DFT results

Crystal & Space group & Case & Theory & Remark & γ_surf [J m⁻²] \\
\hline
InNaTe2 & I-42d & (110) surface plane & r2SCAN & - & 0.30 \\
YCa3Te4 & Cmmm & (010) surface plane & r2SCAN+rVV10 & - & 0.51 \\
AlCuScLi & F-43m & (331) surface plane & r2SCAN & - & 1.44 \\
Al2TeS2 & I41md & (114) surface plane & r2SCAN & may be polar & 0.70 \\
Y3Si6N11 & P4bm & (111) surface & r2SCAN & - & 1.93 \\
Mg3TiNi2 & Fd-3m & (111) surface, no spin & r2SCAN & - & 1.41 \\
Zn16Si16Sb31P & C2 & (001) surface plane & r2SCAN & - & 0.66 \\
Sr7W4O19 & C2/m & (100) surface & r2SCAN+rVV10 & - & 0.89 \\
stolzite (WPbO4) & - & (101) surface plane & r2SCAN & - & 0.33 \\
Co9YSi4 & I4/mcm & (112) surface plane & r2SCAN & - & 2.33 \\
NbTiBi3O9 & P21 & (10-1) surface plane & r2SCAN & - & 0.77 \\
AlPt4Y2Si3 & P-4m2 & (101) surface plane & r2SCAN & - & 1.57 \\